Calculated properties

| Formula | Symmetry | Case | Theory | Remark | Result | measured |
|---|---|---|---|---|---|---|
| RbLuZnF6 (rubidium lutetium zinc fluoride) | Pnma | - | PBE0 | - | ΔE_f -3.39 eV per atom | - |
| Rh6Au6Co7Ag7O26 | R-3 | - | r²SCAN+U | - | theoretical E_g (direct) 1.06 eV; theoretical E_g^SOC 0.86 eV | - |
| intermetallic TbPbSn2 | P4/mmm | - | r²SCAN+rVV10 | - | ρ_calc 9.45 g/cm³; energy relative to the most stable decomposition products 88 meV/atom; N(E_F) 0.54 per eV per atom | - |
| PtS | P42/mmc | - | r2SCAN | - | K_0 144 GPa | - |
| Au2Be | Pnnm | - | r2SCAN | - | theoretical E_gap 0.00 eV | - |
| Er2W3O12 (erbium tungsten oxide) | Ia-3d | - | PBE0 | - | V/N 19.0 Å3/atom | - |
| ClO2PF6 | C2/c | (001) face | r²SCAN+rVV10 | perhaps lowered by a distortion | surface energy per unit area 0.51 J m⁻² | - |
| CaTiO3 (calcium titanium trioxide) | Pbcm | - | r2SCAN | - | ΔE_f -3.46 eV per atom | CaTiO3 (Pnma): formation enthalpy = -3.4422 eV/atom (298 K) |
| BeNiAs2O7 | P1 | - | r²SCAN+U | - | V/N 9.6 Å3/atom | - |
| RuOs3B4 | P-6m2 | - | HSE06 | - | magnetic moment per atom 0.00 μ_B/atom | - |
| intermetallic Sr2MgBi2 | Cmc21 | - | r²SCAN+rVV10 | - | V/N 35.2 Å3/atom | - |
| ZrSnO3 (zirconium tin oxide) | R3m | - | r2SCAN | - | G 47 GPa; Young's modulus (Y) 125 GPa | - |
| LiCo2Si (lithium cobalt silicide) | Fm-3m | - | r2SCAN | - | ΔE_f -0.29 eV per atom | - |
| TiVO3 (titanium vanadium oxide) | R3c | - | r²SCAN+U | - | ρ_calc 4.69 g/cm³; energy relative to the most stable decomposition products 16 meV/atom | - |
| Ca7Ti6Nb2O24 | R32 | gap: G0W0 | the Bethe-Salpeter equation (on r²SCAN's bands) | - | lowest singlet exciton binding energy from the Bethe–Salpeter equation 0.447 eV; singlet–triplet energy gap ΔE_ST 49.3 meV | - |
| RbBaSb (rubidium barium antimonide) | P63/mmc | temperature: 300 | r2SCAN | - | lattice thermal conductivity κ_L in the c direction at 300 K from the phonon BTE with the r2SCAN functional 1.01 W m⁻¹ K⁻¹ | - |
| ZrO2 | P42/nmc | - | HSE06 | - | theoretical E_gap 5.71 eV | band gap = 5.8 eV (tetragonal) |
| ordered Hg0.5Zn0.5Te | Ibam | - | r²SCAN+rVV10 | - | magnetic moment per atom 0.00 μ_B/atom | - |
| NH4CuSO3 | R-3 | element: O, hole: whole | r²SCAN, with a whole hole | - | first inflection point of the O K-edge with a full core hole 533.6 eV; photon energy of the first O K-edge NEXAFS peak (FCH) 535.4 eV; X-ray absorption cross section at the first maximum of the oxygen K edge in the full-core-hole approximation 1.460 Mb; position of the oxygen K-edge absorption maximum in the full core-hole (FCH) approximation 535.4 eV | - |
| ordered Cs0.5Li0.5BeI2Cl | P1 | - | r²SCAN+rVV10 | - | ΔE_f -1.33 eV per atom | - |
| SiO2 (silicon(IV) oxide) | C2/c | - | HSE06 | - | theoretical E_gap 7.74 eV | SiO2 (quartz, P3121): band gap = 9.0 eV (approximate) |
| PdPtSe2 (palladium platinum selenide) | P42/m | (110) face | r2SCAN | - | surface energy per unit area 0.84 J m⁻² | - |
| MnNi2Ge3 (manganese nickel germanide) | Pnma | - | r2SCAN | - | maximum magnetic moment on an individual atom 3.24 Bohr magnetons; μ_0M 0.00 T; unsigned degree of spin polarisation at E_F 0.00 %; ferromagnetic stabilization energy relative to the lowest competing magnetic order -23 meV per magnetic atom | - |
| NiPd2P4S2 | P21/c | - | r²SCAN+rVV10 | - | ΔE_f -0.47 eV per atom | - |